DFT results

compound  symmetry  case  method  remark  result
Sc₃Zr₃MnAs₂  P31m, No. 157  neutral Mn(As), 27-atom cell  HSE06  -  average DOS within approximately ±0.4 eV of the Fermi level 0.671 states/eV per atom; spin polarisation near the Fermi level 22.20 %; total magnetization of the cell 7.145 μB; largest local spin magnetic moment μ_spin 4.111 μB
TaW2SnS8  Cm  sheet, 1 layer  HSE06+D3(BJ)  -  average DOS within approximately ±0.2 eV of the Fermi level 0.263 states/eV per atom
MgY₃C  Pm3̄m, No. 221  neutral V(C), 40-atom cell, from the pure elements  OFR2  doubtful: it includes the strain energy of another functional's geometry  energy of formation 1.24 eV
In5Ga2P3Sb4  Cm  Hg substituting for In (site 3 of 5), 1 in 15  PET-MAD-S 1.6 (machine-learned potential)  -  substitutional energy 0.77 eV
Y₂Ge₂Bi  P4/mbm, No. 127  -  TM  -  average DOS within approximately ±0.4 eV of the Fermi level 0.563 states/eV per atom
CoNi₃Si₈  Fmmm, No. 69  neutral V(Ni) (site 1 of 2), 24-atom cell  PBEsol  -  average DOS within approximately ±0.4 eV of the Fermi level 0.272 states/eV per atom
Cd₂GeSe₄  I4̄2m, No. 121  -  PET-MAD-S 1.6 (machine-learned potential)  -  lowest Γ-point phonon frequency excluding acoustic modes (imaginary reported as negative) 54.56 1/cm
Fe₈Co₇Ni  Fmmm, No. 69  Ir(Co) (site 1 of 4), 1 in 14  r2SCAN  -  lattice parameter a 8.072 Å; b-axis lattice constant 8.077 Å; unit-cell edge length c 11.39 Å; mean dopant–neighbour distance over the 8 closest atoms 2.526 Å; per-atom volume change ΔV/V0 1.415 %
Cd₄Zn₂S₅Te  P3m1, No. 156  neutral V(S) (site 2 of 5), 36-atom cell  r2SCAN  -  calculated largest energy gap near the Fermi level 0.753 eV; calculated highest occupied to lowest unoccupied eigenvalue gap 0.753 eV
SrP₃  C2/m, No. 12  Te(P) (site 4 of 4), 1 in 24  HSE06  -  calculated largest energy gap near the Fermi level 0.423 eV; calculated highest occupied to lowest unoccupied eigenvalue gap 0.000 eV
Hf₂Pt₃Ni₃  Pmmm, No. 47  -  WC  doubtful: the average over energy may be far from the value at the Fermi level itself, and can even change the other way  average DOS within approximately ±0.4 eV of the Fermi level 0.264 states/eV per atom
AuInSb  F4̄3m, No. 216  (110) face, 4.7 Å film  LDA  -  average DOS within approximately ±0.2 eV of the Fermi level 0.474 states/eV per atom
Ba₂LaAg₆  -  (101̄0) surface slab, about 7 Å thick ({11-20} on the underlying hexagonal axes), with Cd for the outermost Ag  LDA  doubtful  average DOS within approximately ±0.2 eV of the Fermi level 0.940 states/eV per atom
Ni₃InAl₂  P4/mmm, No. 123  (110) face, 6.2 Å film  LDA  doubtful  average DOS within approximately ±0.2 eV of the Fermi level 0.564 states/eV per atom
Ti₂PdN  R3̄m, No. 166  (112̄0) face, 4.4 Å film  PBEsol  -  vacuum work function 3.72 eV
Sr₂Au₄CuSi₃  P4̄m2, No. 115  -  r2SCAN  -  lattice parameter a 4.433 Å; unit-cell edge length c 10.11 Å
Zr₃Au₂Al  Fd3̄m, No. 227  Li(Au), 1 in 8  PBEsol  doubtful  substitutional energy 1.29 eV
Ti₆PdBi  Pm3̄, No. 200  neutral V(Bi), 32-atom cell  optB86b-vdW  -  average DOS within approximately ±0.4 eV of the Fermi level 1.323 states/eV per atom
Lu₂Zr₂O₇  C2/m, No. 12  (010) face, 9.2 Å film  HSE06  -  IP 7.05 eV
Pt₂ZnGe₂  -  (112̄0) surface slab, about 9 Å thick (on the ordered crystal's own axes)  HISS  -  calculated band-gap energy 0.00 eV
Ti2Mo2Ru  I4/mmm  Zr substituting for Ti, 1 in 10  HSE06  -  substitutional energy 0.51 eV
GaBN₂  P4̄m2, No. 115  -  PBEsol  -  mean atomic volume 8.4 Å³ per atom
ScAl₂  P6₃/mmc, No. 194  (101̄0) face, 4.6 Å film  PET-MAD-S 1.6 (machine-learned potential)  -  surface energy 1.39 J/m2
VCo₄Al₅  P4/mmm, No. 123  (110) face, 5.9 Å film  r²SCAN+rVV10  doubtful  net magnetic moment μ 0.32 μB/atom